Task: estimate the r2SCAN meta-GGA result for Ni at the Σ13 (320)[001] symmetric tilt grain boundary in fcc Cu (one solute atom per 0.69 nm²) (remark: this method missed its lab check).
Answer: segregation energy at the preferred site with respect to the substitutional position in bulk Cu (negative = exothermic) 0.00 eV